Computed values

Bi4MgO8 (P-1), (10-1) surface, ending in Bi over O | r2SCAN | tensile surface stress averaged over directions: 0.3 N/m
La2SrS2F4 (I4/mmm), chlorine on the sulfur site | HSE06 (remark: further charges may be stable) | transition level above valence band (+1/0): 2.70 eV | transition level below conduction band (+1/0): 0.04 eV
orthorhombic TiY2O5, zirconium on the yttrium site, direct coordinates 0.14 0.25 0.56, Wyckoff symbol 4c | r²SCAN with HSE06 band edges (remark: further charges may be stable) | emission width at 300 K (hole capture at charge 0): 0.67 eV
ScIn(BO3)2 (R-3), Si on B's site, in the growth that favours it most | r²SCAN with HSE06 band edges | formation energy with Fermi level at valence band top (charge +1): -1.21 eV | formation energy with Fermi level at valence band top (charge -1): 8.04 eV